Simulation summary

- gaseous indium tribromide (InBr3), In atom (bonded to 3 Br), isolated molecule: r2SCAN+rVV10 bond distance R(In–Br) 2.44 angstrom